Simulation summary

When monoclinic Zr2SnMoTe8 [#10] is calculated with MACE-MPA-0 (machine-learned potential) (remark: not the ground state; doubtful: it includes the strain energy of another functional's geometry), the E_mix (ref. ZrMoTe4 and ZrSnTe4, both P21/m) is 25.07 meV atom⁻¹.